DFT results

Q: What does r²SCAN+rVV10 give for R-3m RbDyO2(10-11) with a Pmmn Cu3Sn(001) overlayer (remark: this method failed a lab check: work of separation)?
A: The work of separation per unit area is 0.67 J m-2.

Q: What does r²SCAN+rVV10 give for Pm-3m YAg(100) with a Fm-3m ThP(100) overlayer?
A: The work of separation per unit area is 1.72 J m-2, the closest atomic contact across the interface is 2.75 Å and the work function difference (ThP minus YAg) is -0.37 eV.